Calculated properties

optB88-vdW//rev-vdW-DF2 run on splitting of CH2CO* into co-products CH2* and CO* on the (111) face of rhodium (remark: the same calculation in rev-vdW-DF2 missed its lab check) finished: forward activation barrier from the adsorbed reactant = 0.57 eV, ETS − E(gas-phase reactant) = -1.14 eV
RPBE//rev-vdW-DF2 run on splitting of cyclo[CH(O)CH2CH2CHCHCH] into cyclohexa-1,3-diene and atomic oxygen on molybdenum (110) (all species adsorbed), chd: 1,3-cyclohexadiene finished: forward activation barrier from the adsorbed reactant = 0.34 eV
optB88-vdW//rev-vdW-DF2 run on reaction C2H2* → 2 CH* on Si-terminated C49-TiSi2(021) (axes a < c < b) (remark: the same calculation in rev-vdW-DF2 missed its lab check) finished: forward activation barrier from the adsorbed reactant = 0.75 eV, ETS − E(gas-phase reactant) = -1.59 eV
rev-vdW-DF2 run on the reaction COH* → CO* + H* on Ni/Si-terminated NiSi(111) (remark: this method missed its lab check) finished: forward activation barrier from the adsorbed reactant = 0.48 eV
rev-vdW-DF2 run on surface reaction cyclo[CH(SiCl2)CHCHCHCH](ads) → Cp(ads) + SiCl2(ads) on Si-terminated TiSi(210) (b < c < a setting) (remark: this method missed its lab check; the saddle has no imaginary mode on a rigid slab; the saddle is mainly another motion than the bond's breaking) finished: forward activation barrier from the adsorbed reactant = 0.33 eV
r2SCAN+rVV10//rev-vdW-DF2 run on reaction EtCpH* → (EtCp)* + H* on Si-terminated NiSi2(111), EtCpH: 1-ethylcyclopentadiene (remark: the same calculation in rev-vdW-DF2 missed its lab check) finished: forward activation barrier from the adsorbed reactant = 1.11 eV, ETS − E(gas-phase reactant) = -0.52 eV
rev-vdW-DF2 run on the reaction IrCl(CO)* → IrCl* + CO* on Al/Ir-terminated IrAl(110) (remark: this method missed its lab check) finished: forward activation barrier from the adsorbed reactant = 0.98 eV
RPBE//rev-vdW-DF2 run on the reaction SiHOC(CF3)(CHC(CF3)(O))* → hfac* + SiH* on Ir(211), hfac: hexafluoroacetylacetonate finished: forward activation barrier from the adsorbed reactant = 0.47 eV
optB88-vdW//rev-vdW-DF2 run on surface reaction CHCHCHCHCCHCHCH_ads → CHCHCHCHC_ads + CHCHCH_ads at the Al-terminated (001) surface of θ-CuAl2 (remark: the same calculation in rev-vdW-DF2 missed its lab check; the surface itself rearranges) finished: forward activation barrier from the adsorbed reactant = 0.96 eV
r2SCAN+rVV10//rev-vdW-DF2 run on reaction Ni(iPr-dad)* → Ni(CH3CH(CH2)NCHCHNCH(CH3)CH3)* + H* on Ni-terminated δ-Ni2Si(100) (axes b < a < c), iPr-dad: 1,4-diisopropyl-1,4-diazabutadiene (remark: the same calculation in rev-vdW-DF2 missed its lab check) finished: forward activation barrier from the adsorbed reactant = 1.15 eV
RPBE//rev-vdW-DF2 run on the reaction CH3CH2CH2* → CH3CHCH2* + H* on Ru(0001) finished: forward activation barrier from the adsorbed reactant = 0.21 eV
rev-vdW-DF2 run on CH3CH* → CH3C* + H* on the Si-terminated tetragonal MoSi2(112) surface (remark: this method missed its lab check) finished: forward activation barrier from the adsorbed reactant = 0.74 eV
r2SCAN+rVV10//rev-vdW-DF2 run on the reaction SiFN(CH3)2* → SiN(CH3)2* + F* on Ru/Si-terminated CsCl-type RuSi(110) (remark: the same calculation in rev-vdW-DF2 missed its lab check) finished: forward activation barrier from the adsorbed reactant = 0.96 eV
rev-vdW-DF2 run on reaction Sc(N(CH3)2)2* → Sc(CH3NCH2)(N(CH3)2)* + H* on Al/Sc-terminated Al3Sc(111) (remark: this method missed its lab check) finished: forward activation barrier from the adsorbed reactant = 0.82 eV
rev-vdW-DF2 run on WO2F* dissociation to WOF* + O* at the (110) surface of tungsten (remark: this method missed its lab check) finished: forward activation barrier from the adsorbed reactant = 0.09 eV
RPBE//rev-vdW-DF2 run on bond-breaking step that turns adsorbed Ti(NH3)I2 into adsorbed Ti(NH2)I2 plus hydrogen adatom on N/Ti-terminated TiN(100) finished: forward activation barrier from the adsorbed reactant = 0.78 eV
r2SCAN+rVV10//rev-vdW-DF2 run on reaction Mo(N(CH3)2)4* → Mo(N(CH3)2)3* + N(CH3)2* on Mo/N-terminated β-Mo2N(001) (remark: the same calculation in rev-vdW-DF2 missed its lab check; may include the slab's own magnetism) finished: forward activation barrier from the adsorbed reactant = 0.11 eV
r2SCAN+rVV10//rev-vdW-DF2 run on the reaction Ru(chd)(CO)* → Ru(CO)* + chd* on Al-terminated RuAl(100), chd: 1,3-cyclohexadiene (remark: the same calculation in rev-vdW-DF2 missed its lab check; only an estimate, as no saddle converged) finished: forward activation barrier from the adsorbed reactant = 2.18 eV
rev-vdW-DF2 run on reaction chain-C6* → 2 CCC* on Si-terminated PtSi(011) (axes b < a < c), chain-C6: a chain of bare carbon atoms (remark: this method missed its lab check) finished: forward activation barrier from the adsorbed reactant = 1.89 eV
optB88-vdW//rev-vdW-DF2 run on Hf(NH)Cl4* dissociation into HfCl4* and NH* on the Hf/N-terminated HfN(100) surface (remark: the same calculation in rev-vdW-DF2 missed its lab check; the program warned about an electronic state; the barrier may be too low, as DFT didn't follow the whole path) finished: forward activation barrier from the adsorbed reactant = 2.00 eV
r2SCAN+rVV10//rev-vdW-DF2 run on CHC(O)O* dissociation to CHCO* + O* at the (111) surface of copper (remark: the same calculation in rev-vdW-DF2 missed its lab check) finished: forward activation barrier from the adsorbed reactant = 0.39 eV
optB88-vdW//rev-vdW-DF2 run on the reaction AlBrI* → AlI* + Br* on Al-terminated γ-TiAl(110) (remark: the same calculation in rev-vdW-DF2 missed its lab check) finished: forward activation barrier from the adsorbed reactant = 0.28 eV